DFT results

## Sr2MnO4F2·H2O [P-421m, No. 113]
r²SCAN+U results
remark: the magnetic order is undecided
magnetic moment: 0.00 μB/atom

## HSSi [R3, No. 146]
r2SCAN results
magnetic moment: 0.00 μB/atom

## LiBF4 [P31]
r2SCAN results
magnetic moment: 0.00 μB/atom

## F17K5O4V10 [Cmmm, No. 65]
r²SCAN+U results
magnetic moment: 0.00 μB/atom